Q: What does r2SCAN meta-GGA give for orthorhombic CuLaNiY (Amm2)?
A: The lattice parameter a is 4.383 angstrom, the lattice parameter b is 3.809 angstrom and the c-axis lattice parameter is 10.70 angstrom.